Simulation summary

Q: What does LDA give for AgAsO₂ in C2 (uniaxial [001] strain of +1.5%)?
A: The calculated band gap is 2.2 eV.